| Compound | Symmetry | Functional | Remark | E_f [eV/atom] |
|---|---|---|---|---|
| CaBAsO5 | P3121 | DFT (r2SCAN) | - | -2.39 |
| NiCo3Fe4 | I4/mmm | BEEF-vdW | doubtful: it includes the strain energy of another functional's geometry | -0.01 |
| Ga2AlAgBa | Imm2 | DFT-PBEsol | - | -0.37 |
| brownmillerite In2Sr2O5 | - | SevenNet-0 (machine-learned potential) | - | -2.15 |